DFT results

Crystal, Space group, System, Method, Remark, Result
1T-HfS2, P-3m1, "carbon interstitial defect, chemical potentials referenced to the elemental phases", rev-vdW-DF2 with HSE06 band edges, a lower state may be missing; not checked against measurements, formation energy with the Fermi level at midgap 3.55 eV; favoured charge state with the Fermi energy at the middle of the band gap 0.00 e
bixbyite In2O3, Ia-3, "zinc interstitial defect, chemical potentials referenced to the elemental phases", DFT-HSE06, a lower state may be missing; not checked against measurements, "formation energy with the Fermi level at midgap -0.55 eV; favoured charge state with the Fermi energy at the middle of the band gap 2 e; defect formation energy ΔH_D,q (q = +2, E_F = E_V) -3.15 eV"
4H-SiC, P63mc, "P on Si's site, on the 2a site with 4 C neighbours at a mean 1.88 Å, with the pure elements as reservoirs", rev-vdW-DF2 with HSE06 band edges, not checked against measurements, formation energy with the Fermi level at midgap 0.87 eV; favoured charge state with the Fermi energy at the middle of the band gap 1 e
2H-WSe2, -, "palladium dopant on a tungsten site, chemical potentials referenced to the elemental phases", r2SCAN+rVV10 with HSE06 band edges, not checked against measurements, formation energy with the Fermi level at midgap 3.66 eV; favoured charge state with the Fermi energy at the middle of the band gap 0.00 e